Q: What does PBEsol+D3(BJ) give for the Zn2SSe (11-20) surface (space group P3m1, No. 156) (4.0 Å film)?
A: The VBM depth below vacuum is 6.08 eV.

Task: estimate the rSCAN result for the (010) surface of HfO2 (space group Pca21) (10.1 Å film).
Answer: VBM depth below vacuum 7.46 eV

Experimentally, SnO (P4/nmm) has an ionisation energy of 4.65 eV (film, p-type, measured in air, photoelectron spectroscopy in air).
Task: estimate the PBE+D3(BJ) result for a 2D form of tin monoxide (SnO) (space group Pmn21, No. 31) (1 layer).
Answer: VBM depth below vacuum 5.39 eV

Task: estimate the DFT-PBEsol result for the InBiGaAlSb4 (100) surface (space group I-4, No. 82) (9.6 Å film) (remark: doubtful: the cell's symmetry or starting geometry may have kept it from a lower structure).
Answer: VBM depth below vacuum 4.51 eV

Q: What does DFT-r2SCAN give for a (11-20) slab of cesium hexafluoroarsenate (CsAsF6) (space group R-3, No. 148) (11.1 Å film)?
A: The VBM depth below vacuum is 9.71 eV.

Q: What does TPSS give for the (100) surface of Cd5Se4Te (space group I-4m2) (6.7 Å film)?
A: The VBM depth below vacuum is 5.43 eV.

Task: estimate the HSE06@PBE result for the (11-20) surface of Cd2SSe (space group P3m1) (4.3 Å film).
Answer: VBM depth below vacuum 6.65 eV

Task: estimate the DFT-PBE result for the orthorhombic calcium hydride (010) surface (3.5 Å film).
Answer: VBM depth below vacuum 5.38 eV